{"formula": "RuCpEt(CO)2 adsorbed on amorphous SiO2 with 4.1 F per nm²", "case": "intact molecule, surface coverage 0.69 nm^-2", "xc": "HSE06-D3//r²SCAN+rVV10", "remark": "not checked against measurements; one small patch, and a learned potential made the glass; the surface is metastable, as it has a lower form", "adsorption energy (negative if bound) [eV]": -0.89}
{"formula": "Al(CH3)I2/Mo(111) adsorption system", "xc": "RPBE//rev-vdW-DF2", "remark": "the same calculation in rev-vdW-DF2 missed its lab check", "adsorption energy (negative if bound) [eV]": -2.79, "formation energy (against Al(s), CH4(g), HI(g) and H2(g)) [eV]": -4.03}
{"formula": "fluorinated m-HfO2(-111) (18.3 F/nm²) with adsorbed HI", "case": "intact molecule, surface coverage 0.76 nm^-2", "xc": "HSE06-D3//r²SCAN+rVV10", "remark": "not checked against measurements; the surface is metastable, as it has a lower form; a bond of the surface opens", "adsorption energy (negative if bound) [eV]": -0.50}
{"formula": "Si(OMe)4 adsorbed on hydroxylated α-Al2O3(0001), with 15.3 bridging OH per nm²", "case": "intact molecule, surface coverage 0.73 nm^-2", "xc": "r²SCAN+rVV10", "remark": "not checked against measurements", "adsorption energy (negative if bound) [eV]": -0.86}
{"formula": "clean Si0.5Ge0.5(100)-p(2×2) with buckled dimers and adsorbed ZrCl4", "case": "intact molecule, surface coverage 0.82 nm^-2", "xc": "r²SCAN+rVV10", "remark": "this method missed its lab check; one random arrangement of the alloy", "adsorption energy (negative if bound) [eV]": -1.61}
{"formula": "SiPh(OMe)3 adsorbed on Si(100)-(2×1), with one H on each dimer atom", "case": "coverage 0.42 per nm², intact", "xc": "rev-vdW-DF2//r²SCAN+rVV10", "remark": "not checked against measurements", "adsorption energy (negative if bound) [eV]": -0.52}
{"formula": "atomic fluorine adsorbed on the Ge(100)-(2×1) surface with one SH and one H per dimer, all SH groups on the same side of the dimer row", "case": "coverage of 0.78 × 10¹⁴ cm⁻²", "xc": "r²SCAN+rVV10", "remark": "not checked against measurements; a bond of the surface opens", "adsorption energy (negative if bound) [eV]": -3.44, "adsorption energy (against half a free F2 molecule) [eV]": -2.57}
{"formula": "H2O/(2×2)-O/Ru(0001) with a quarter monolayer of hcp-site O", "case": "intact molecule, surface coverage 0.99 nm^-2", "xc": "vdW-DF2", "remark": "not checked against measurements", "adsorption energy (negative if bound) [eV]": -0.66}
{"formula": "CH4/β-Si3N4(0001) with 6.0 NH2 and 6.0 NH per nm²", "case": "intact molecule, surface coverage 0.67 nm^-2", "xc": "RPBE-D3//r²SCAN+rVV10", "remark": "not checked against measurements", "adsorption energy (negative if bound) [eV]": -0.15}